DFT results

Within r2SCAN meta-GGA, Pa3Rh3Sb4 (I-43d, #220) is found to have a rigidity modulus of 58 GPa and a tensile modulus of 152 GPa.
Within DFT-LDA, Rb2LiSi4As5Te2 (Cmc21, #36) is found to have a rigidity modulus of 16 GPa and a tensile modulus of 42 GPa.
Zr5ReOs4 (R-3m) was studied in DFT (PBEsol), where its rigidity modulus equals 105 GPa and its tensile modulus equals 273 GPa.
Within r2SCAN meta-GGA, Al10Si2P7 (I-4m2) is found to have a rigidity modulus of 43 GPa and a tensile modulus of 111 GPa.
Within DFT (PBEsol), Li2PtIn (F-43m, #216) is found to have a rigidity modulus of 24 GPa and a tensile modulus of 65 GPa.
NaCr2RhO8 (C2/m, #12) was studied in r²SCAN+U, where its rigidity modulus equals 30 GPa and its tensile modulus equals 73 GPa.
CsSr2LaNi8P8 (P4/nmm, #129) was studied in DFT (PBEsol), where its rigidity modulus equals 38 GPa and its tensile modulus equals 97 GPa.
Ba2ZnGa7 (P-4m2, #115) was studied in r2SCAN meta-GGA, where its rigidity modulus equals 34 GPa and its tensile modulus equals 83 GPa.
Within DFT (PBEsol), AlSi2P (R3m, #160) is found to have a rigidity modulus of 52 GPa and a tensile modulus of 131 GPa.
KCuHgSiTe4 (P31, #144) was studied in r2SCAN meta-GGA, where its rigidity modulus equals 16 GPa and its tensile modulus equals 41 GPa.
Within DFT (PBEsol), ScHfAu4 (C2/m) is found to have a rigidity modulus of 66 GPa and a tensile modulus of 173 GPa.
Within r2SCAN meta-GGA, Hf2Ni2GaAs (I-42d, #122) is found to have a rigidity modulus of 86 GPa and a tensile modulus of 217 GPa.
Within r2SCAN meta-GGA, InGaF6 (Pn-3) is found to have a rigidity modulus of 32 GPa and a tensile modulus of 74 GPa.
Within r2SCAN meta-GGA, YGaAs2 (Pna21, #33) is found to have a rigidity modulus of 36 GPa and a tensile modulus of 90 GPa.
Within r2SCAN meta-GGA, TlPdTe (Pnma, #62) is found to have a rigidity modulus of 7 GPa and a tensile modulus of 19 GPa.
La4LuBiV6O24 (I-4m2, #119) was studied in r2SCAN meta-GGA, where its rigidity modulus equals 35 GPa and its tensile modulus equals 96 GPa.
Within r2SCAN meta-GGA, LiZr2ON2 (I4/mmm, #139) is found to have a rigidity modulus of 148 GPa and a tensile modulus of 363 GPa.
Rb2YReN4 (Pc, #7) was studied in r2SCAN meta-GGA, where its rigidity modulus equals 16 GPa and its tensile modulus equals 42 GPa.
ScMgTiB6 (P6mm, #183) was studied in r2SCAN meta-GGA, where its rigidity modulus equals 171 GPa and its tensile modulus equals 395 GPa.
Within r²SCAN+rVV10, KNaGa2Bi2Sb6 (Pmn21) is found to have a rigidity modulus of 17 GPa and a tensile modulus of 42 GPa.
TaFeCo4 (P3m1, #156) was studied in r2SCAN meta-GGA, where its rigidity modulus equals 79 GPa and its tensile modulus equals 210 GPa.
Within r2SCAN meta-GGA, CsCdSb (P4/nmm, #129) is found to have a rigidity modulus of 9 GPa and a tensile modulus of 24 GPa.
ZnInAsTe (R3m) was studied in r²SCAN+rVV10, where its rigidity modulus equals 26 GPa and its tensile modulus equals 67 GPa.
Within r2SCAN meta-GGA, MnNi4Al2Ge (R-3m) is found to have a rigidity modulus of 55 GPa and a tensile modulus of 149 GPa.